Simulation summary

| formula | space group | functional | net moment [μB per atom] |
|---|---|---|---|
| InPd₂Mn | I4/mmm, tetragonal | LDA | 1.00 |